Calculations on C on Si's site next to interstitial F in diamond cubic Si (space group Fd-3m) (charge -1, Cs but nearly C2v symmetry, atom: the defect's F, with 2 Si as neighbours) with r²SCAN yield an angle between two F–Si bonds at the central fluorine atom of 109 °.
Calculations on F on O's site next to a vacancy of O in Si2N2O (space group Cmc21) (charge +1, C1 but nearly Cs symmetry, atom: the defect's F, with 2 Si as neighbours) with r²SCAN yield an angle between two F–Si bonds at the central fluorine atom of 154 °.